Computed values

diamond cubic elemental silicon, pair made of a substitutional Zn impurity and the Co interstitial, charge-state-specific ground-state geometry / DD-r2SCAN / lowest eigenvalue of the elastic dipole tensor in charge state -1, with the Fermi level at the VBM (positive for lattice expansion): 1.3 eV / second-largest principal value of the elastic dipole tensor P_ij at q = -1 with the Fermi level at the valence band edge (positive sign for expansion): 1.3 eV / highest elastic dipole principal value for the defect with charge -1, Fermi level at the top of the valence band (expansion positive): 3.7 eV
O_i near the SiO2/4H-SiC interface on the polar c-plane faces, SiO2/4H-SiC interface 2 (C face, (000-1)), 4.9 Å into the 4H-SiC, bonded to 1 C and 2 Si for q = +2, to 3 Si for q = -2 / HSE06 (remark: one site in one model; this method missed its lab check) / disproportionation energy U_eff for 2 D^q → D^(q+1) + D^(q−1), q = +1: 0.41 eV / disproportionation energy U_eff for 2 D^q → D^(q+1) + D^(q−1), q = 0: 3.28 eV / disproportionation energy U_eff for 2 D^q → D^(q+1) + D^(q−1), q = -1: -1.25 eV